*MoOF2 → *MoF2 + *O over Mo(110)
functional: rev-vdW-DF2
remark: the saddle has no imaginary mode on a rigid slab; the barrier may be too low, as DFT didn't follow the whole path
molybdenum-oxygen distance in the activated complex (bond being broken): 2.72 Å
Bader charge on the adsorbate in the transition state (net): -1.42 e
E_ZPE(TS) − E_ZPE(IS): -0.01 eV